DFT results

Compound, Symmetry, Functional, Free-carrier plasma frequency [eV], √⟨v_F²⟩ [×10⁵ m/s], ρλ [×10⁻¹⁶ Ω m²], Minimum plasma energy ħω_p [eV], Largest intraband plasma frequency [eV], ρ_0λ along the best axis [×10⁻¹⁶ Ω m²]
TaPd5Al, P4/mmm, r2SCAN, 2.94, 4.00, 29.5, 2.03, 3.30, 24.1
SrLa2SnC, P4/mmm, r2SCAN, 1.51, 3.79, 84.8, 1.38, 1.58, 78.4